{"compound": "cyclic CH2CH2CH2CHCH adsorbed on Al-terminated RuAl(100)", "method": "detailed balance with unit sticking on rev-vdW-DF2", "remark": "this method missed its lab check on binding energies", "log10 of the desorption rate constant in s⁻¹ at 200 °C": 6.9, "log10 of the desorption rate constant in s⁻¹ at 300 °C": 8.9, "log10 of the desorption rate constant in s⁻¹ at 400 °C": 10.2}
{"compound": "the gas-phase dissociative electron attachment e⁻ + C3H6 → allyl + H⁻", "system": "parent molecule: propene, allyl: allyl radical", "method": "PBE0-D3(BJ)//ωB97X-D3(BJ)", "remark": "not checked against measurements", "thermochemical threshold Eth(0 K) [eV]": 2.94}
{"compound": "clean anatase TiO2(101)", "system": "F atom (in F5Mo; bonded to Mo, and to Ti of the surface; one of 2 alike) of reacted MoF6 (split into F5Mo (on O and Ti) and F (on Ti)), surface coverage 0.86 nm⁻²", "method": "HSE06 ΔSCF on r2SCAN+rVV10 geometries", "remark": "its lab check passed, but had no case like this; other products may be lower", "BE(F 1s) relative to E_vac of the surface prior to adsorption (single-line experimental calibration) [eV]": 690.92}
{"compound": "aqueous conversion of [Zn(C6H4O2)(H2O)4] (octahedral, singlet, ligand bound by 2 phenolic O) to [Zn(C6H4O2)(H2O)3] (trigonal bipyramidal, singlet, ligand bound by 2 phenolic O)", "system": "balanced by liquid water; ligand, in any protonation state: catecholate", "method": "ωB97M-V/SMD//B3LYP-D4 with no outer waters", "remark": "not checked against measurements", "standard-state Gibbs free energy change (25 °C) [kJ/mol]": -5.1}
{"compound": "a-HfO2 (6.7 OH/nm²)", "system": "reaction [C6H5S]* + HfCl4 → Cl* + [C6H5S]HfCl3 at a full inhibitor layer of benzenethiol (bound by PhSH + OH* → C6H5S* + H2O; 4.2 per nm²), less one molecule per cell,, supercell area 1.19 nm², p_gas = 10 Pa", "method": "transition-state theory on ωB97M-V//r2SCAN+rVV10", "remark": "not checked against measurements; in the adsorbed product the ligand only bridges to the surface; one patch of a glass that a learned potential made; with estimated vibrations", "Ea for desorption of the gaseous product (Arrhenius, 250 °C) [eV]": 1.04, "log10(k_des/s⁻¹) of the gaseous product at 250 °C": 10.0}
{"compound": "*CH3CHCH → *CH3CCH + *H over Ru(10-11)", "method": "optB88-vdW//rev-vdW-DF2", "remark": "the same calculation in rev-vdW-DF2 missed its lab check", "intrinsic activation energy of the surface step, from the adsorbed reactant [eV]": 0.23}
{"compound": "gaseous RuI2", "system": "name: ruthenium diiodide", "method": "binary-encounter-Bethe (BEB) theory on Hartree-Fock orbitals with an ωB97M-V threshold", "remark": "not checked against measurements; its ionization threshold is unsure; Hartree-Fock's electronic state may differ from DFT's", "total cross section for ionization by electron impact at 10 eV [Å²]": 0.154, "total cross section for ionization by electron impact at 12 eV [Å²]": 1.67, "total cross section for ionization by electron impact at 15 eV [Å²]": 4.56, "total cross section for ionization by electron impact at 20 eV [Å²]": 8.29, "total cross section for ionization by electron impact at 30 eV [Å²]": 12.4, "total cross section for ionization by electron impact at 50 eV [Å²]": 14.8}
{"compound": "N on Si's site with added H near the interface of pseudomorphic Si0.75Ge0.25 on Si(001)", "system": "3.7 Å into the Si from interface 1", "method": "hybrid DFT (HSE06)", "remark": "one site in one model; shallow levels aren't counted", "charge state stable throughout the band gap of Si0.75Ge0.25 [e]": 0.00}
{"compound": "Te-doped 4H-SiC (P6₃mc, 3.0×10²¹ cm⁻³, 6.25% of C sites substituted)", "system": "uncharged dopants in a regular array, each on a hexagonal site next to 4 silicon atoms, r2SCAN lattice as before doping, 3m symmetry at the dopant, SOC ignored", "method": "LAK on r2SCAN geometries", "remark": "not checked against measurements; another form is close in energy, and other methods may prefer it; the conduction band edge is ill-defined", "dopant-induced shift of the lowest CBM sublevel [eV]": -0.554, "CB-edge spectral weight in the lowest split level [%]": 15, "E(2nd-lowest split CBM level, doped) − E_CBM(undoped) [eV]": -0.094, "spectral weight (split conduction band edge, 2nd-lowest level) [%]": 36, "energy change from undoped to doped crystal for the third-lowest sublevel of the conduction band minimum [eV]": 0.277, "spectral weight of the third-lowest level into which the conduction band edge splits [%]": 28}
{"compound": "polar orthorhombic ZrO2 whose cation sites are 3.12% Al and 3.12% Ga, with 1.56% of the O sites vacant to compensate", "system": "fully relaxed, one Zr30AlGaO63 special quasirandom structure (SQS), single-domain, x_1 along the long axis and x_3 along P, with P referenced to fluorite", "method": "r2SCAN+rVV10", "remark": "not checked against measurements; functionals disagree widely", "d33 [pm/V]": -2.2, "d33,f piezo coefficient of a clamped thin film (c-axis direction) [pm/V]": -4.47}
{"compound": "the aqueous cleavage of the Si-O bond of Si(NH2)(OH)2-OSiH3 (a cluster model of silicon oxynitride) by water", "system": "3 further explicit waters, in pure water, associative path", "method": "PBE0-D3(BJ)/SMD//B3LYP-D4", "remark": "this method missed its lab check", "Gibbs energy change ΔG for forming the prereaction complex from the separated reactants at 25 °C [kJ/mol]": 3.1, "free energy of activation from the separated reactants to the first transition state at 25 °C (Si–O bond formation with 2 hydrogen transfers) [kJ/mol]": 48.5, "free energy of the adduct intermediate relative to the isolated reactants at 25 °C [kJ/mol]": -10.3, "Gibbs free energy change ΔG on going from the separated reactants to the second TS (Si–O scission) at 25 °C [kJ/mol]": 55.3, "Gibbs energy ΔG of the post-reactive complex relative to the reactants at infinite separation (25 °C) [kJ/mol]": 9.0}
{"compound": "a-In–Ga–Zn–O with cation ratio In:Ga:Zn = 3:2:1", "system": "H atom (neighbours In at 1.77 Å (which has 4 O), Zn at 1.93 Å (4 O); nearest O at 2.43 and 2.78 Å) at an O vacancy holding one H (charge +1; as H on metal; the missing O was bonded to 2 In and 1 Zn; nearest metals In at 1.9 Å, Zn at 2.3 Å, In at 2.6 Å, Ga at 2.9 Å and Ga at 3.3 Å)", "method": "DFT (r2SCAN)", "remark": "such values missed their lab check, which had only other elements; a learned potential made the glass; includes a lasting rearrangement of the glass", "²H quadrupole coupling constant C_Q [MHz]": 0.069, "η (EFG)": 0.11}
{"compound": "oxygen interstitial defect in a-In-Ga-O, In/Ga = 3/1", "system": "site relaxing to a peroxide at q = 0, d(O–In) = 2.12, 2.24 Å on the first O and 2.20, 2.28 Å on the second, EF = E_CBM, μ_O = ½E(O2)", "method": "hybrid DFT (HSE06)", "remark": "a learned potential made the glass; not checked against measurements, and a related check on crystals missed; a single hole may be bound too weakly; one site in one model", "energy required to form the defect in charge state -1 [eV]": 0.89}
{"compound": "4H-SiC", "system": "silicon divacancy (Vac_Si–Vac_Si), both defect sites at hexagonal (h) Si positions, net magnetization 6 μB in charge state -2 and 5 μB in charge state -3, with charge state -2 in a metastable structure", "method": "hybrid DFT (HSE06)", "remark": "the same atoms are lower as another defect; the spin is unsure; the pair isn't bound at some charges; such barriers missed their lab check, and real ones can be far lower", "electron capture barrier Eb (classical, CCD, initial charge state q = -2) [eV]": 0.86, "Marcus electron-capture barrier, q = -2 [eV]": 0.74}
{"compound": "α-quartz SiO2", "space_group": "P3221", "system": "S on O's site next to a vacancy of O, net spin 1 μB at charge +1 and 0 μB at charge 0, in a metastable form at charge +1", "method": "HISS", "remark": "one charge is never the lowest (negative U); from an extrapolated curve; such barriers missed their lab check, and real ones can be far lower", "classical thermal barrier for hole capture from the 1D configuration-coordinate model, starting charge state 0 [eV]": 0.38}
{"compound": "splitting of CH2CCH* into CH2C* + CH* on the mixed nitrogen/titanium-terminated TiN(100) surface", "method": "r2SCAN+rVV10//rev-vdW-DF2", "remark": "the same calculation in rev-vdW-DF2 missed its lab check", "intrinsic activation energy of the surface step, from the adsorbed reactant [eV]": 2.10}
{"compound": "pristine C54-TiSi2(001)", "system": "MoO2Cl2 adsorbed on a full inhibitor layer of trimethoxy(propyl)silane (bound by Si(nPr)(OMe)3 → SiC5H13O2* + CH3O*; 1.3 per nm²), lateral cell area: 1.57 nm²", "method": "transition-state theory on optB88-vdW//r2SCAN+rVV10", "remark": "not checked against measurements; the slab has a lower form; with estimated vibrations", "Arrhenius activation energy of molecular desorption at 400 °C [eV]": 4.43, "decadic logarithm of the molecular desorption rate constant in s⁻¹ at 250 °C": -23.5, "decadic logarithm of the molecular desorption rate constant in s⁻¹ at 400 °C": -13.9, "decadic logarithm of the molecular desorption rate constant in s⁻¹ at 550 °C": -7.9}
{"compound": "(3-dimethylaminopropyl)dimethylindium adsorbed on fluorinated bixbyite In2O3(111), with 10.1 F per nm²", "system": "coverage 0.56 per nm², intact", "method": "ωB97M-V//r2SCAN+rVV10", "remark": "not checked against measurements; partly dissociated, with a bond stretched by over 18%; one of several forms of this termination; a bond of the surface opens", "energy of adsorption, negative when adsorption is favorable [eV]": -2.43}
{"compound": "*HCN → *CH + *N on Mo3Si(110) (Si-terminated)", "method": "RPBE//rev-vdW-DF2", "remark": "not checked against measurements", "reaction energy with each species adsorbed separately [eV]": -0.01}
{"compound": "a-In–Ga–Zn–O with cation ratio In:Ga:Zn = 3:1:2", "system": "O atom (bonded to 1 In and 3 Zn at 1.95 to 2.39 Å), melt-quench model no. 1, without defects", "method": "HSE06 on r2SCAN geometries", "remark": "such values missed their lab check; a learned potential made the glass; the sign means little, as η is near 1", "C_Q (e²qQ/h) of ¹⁷O [MHz]": 3.14}
{"compound": "a-In–Ga–Zn–O with cation ratio In:Ga:Zn = 2:1:3", "system": "Zn atom (bonded to 4 O; 2.92 Å from the defect) at an O vacancy holding two H (charge +2; as one H on metal and a hydroxyl; the missing O was bonded to 1 In and 3 Zn; nearest metals Zn at 1.7 Å, Zn at 2.2 Å, Zn at 2.2 Å, In at 2.5 Å and Zn at 3.0 Å)", "method": "DFT (r2SCAN)", "remark": "not checked against measurements; a learned potential made the glass; without the cell's charged background, about 0.2 eV higher per unit of positive charge; with the core hole its sign may differ", "Zn 1s XPS binding energy shift (initial-state approximation) referenced to the mean of all Zn sites in the defect-free film [eV]": 0.56, "initial-state ΔBE(Zn 1s) vs. the same atom without the defect [eV]": 0.04}
{"compound": "a-In–Ga–Zn–O with cation ratio In:Ga:Zn = 1:3:2", "system": "In atom (bonded to 5 O; 3.75 Å from the defect) at interstitial H (charge +1; as a hydroxyl; nearest metals Ga at 2.5 Å, Zn at 2.7 Å, In at 2.8 Å, Ga at 3.4 Å and Ga at 3.4 Å)", "method": "HSE06 on r2SCAN geometries", "remark": "such values missed their lab check, which had only other elements; a learned potential made the glass", "¹¹⁵In quadrupole coupling C_Q (eQV_zz/h) [MHz]": -322}
{"compound": "unsupported w-GaN(10-10) film (P6_3mc, 6 cation layers)", "system": "2×1 slab model with a 33 Å² cross section, 2 NH3 added to each of its two faces", "method": "r2SCAN on r2SCAN+rVV10 geometries", "remark": "not checked against measurements; sensitive to the arrangement of H", "absolute vacuum-level difference between the two surfaces [eV]": 0.00}
{"compound": "pristine NiSi(010) in the Pnma setting with b as the smallest lattice parameter", "system": "Si atom (in F3Si; bonded to 3 F, and to Si of the surface) of reacted SiF4 (split into F3Si (on Si) and F (on Si)), surface coverage 0.89 nm⁻²", "method": "PBEsol ΔSCF on r2SCAN+rVV10 geometries", "remark": "not checked against measurements; the thin slab distorts; the surface is metastable, as it has a lower form; other products may be lower", "XPS chemical shift of Si 2p3/2 vs. Si bonded to 4 F in SiF4(g) (adsorbate-free surface work function added) [eV]": -4.75}
{"compound": "orthorhombic La2Ni2Zn", "space_group": "Immm, No. 71", "system": "relaxed using the r2SCAN functional, a the shortest axis and c the longest", "method": "LAK", "ballistic conductance per unit area across the (111) plane [×10¹⁵ S/m²]": 0.479}
{"compound": "hydroxylated bixbyite Y2O3(111) (3.1 bridging OH per nm²) with adsorbed HBr", "system": "coverage 0.52 per nm², reacted: split into Br (on Y) and H (on O), 1 Br-H bond opened", "method": "HSE06-D3//r2SCAN+rVV10", "remark": "not checked against measurements; other products may be lower", "adsorption energy with surface reaction, referenced to the gas-phase molecule (exothermic negative) [eV]": -3.18}
{"compound": "cubic Ta", "space_group": "Im-3m, No. 229", "system": "compressive loading in the [110] direction, uniaxial stress state", "method": "DFT (r2SCAN)", "initial modulus of elasticity [GPa]": 180}
{"compound": "Al2O3 on Ga-terminated GaAs(001)", "system": "As atom (bonded to 4 Ga at 2.45 to 2.46 Å; 7.6 Å into the GaAs from the interface) in a stack", "method": "hybrid DFT (HSE06)", "remark": "one small model of the interface", "ground-state intrinsic atomic orbital (IAO) charge on the arsenic atom [e]": -0.08}
{"compound": "gaseous bis(tert-butylimido)bis(dimethylamido)molybdenum (Mo(NtBu)2(NMe2)2)", "system": "Mo atom (bonded to 4 N), isolated molecule", "method": "RPBE ΔSCF on r2SCAN+rVV10 geometries", "remark": "its lab check passed, but lacked some of these elements; less sure for a transition metal in a compound", "core-level Mo 3d5/2 binding-energy shift (relative to Mo bonded to 6 C in gaseous hexacarbonylmolybdenum) [eV]": 0.16}
{"compound": "H-terminated Si0.75Ge0.25(001)-(2×1)", "system": "reaction H* + H* → H2(g) (recombinative desorption) at neighbouring atoms of two dimers in one row (Si-H and Si-H), 2.41 nm² slab cell", "method": "HSE06-D3(BJ)//r2SCAN+rVV10", "remark": "not checked against measurements; one random arrangement of the alloy", "reaction energy to the separated products [eV]": 2.35, "pre-desorption reaction energy (to adsorbed products) [eV]": 2.27, "energy of desorption of the gaseous product [eV]": 0.07}
{"compound": "wet chemical oxidation of the Si-Si bond in silicon (cluster model Si(OH)3-SiH3) by aqueous HO2⁻", "system": "6 extra explicit H2O, [etchant] = 1 M, multistep oxidation pathway", "method": "PBE0-D3(BJ)/SMD//B3LYP-D4", "remark": "this method missed its lab check", "activation free energy at 25 °C (largest rise from the reactants or any earlier minimum) [kJ/mol]": 41.7, "log10 of the per-bond transition state theory rate in s⁻¹ at 25 °C in 1 M etchant": 5.5}
{"compound": "amorphous Ru50Ta50 with one added Pd atom", "system": "initial guess: largest voids, structure relaxed, mean across sites", "method": "PBEsol on r2SCAN geometries", "remark": "not checked against measurements; a learned potential made the glass", "solution energy relative to bulk Pd [eV]": 0.08}